Task: estimate the r²SCAN result for interstitial C in YNi4Si (Cmmm).
Answer: C–host binding energy for a single guest atom -1.44 eV, relaxation volume of one C interstitial 10.8 Å³ and change in the cell's net magnetic moment due to a single carbon interstitial 0.00 μB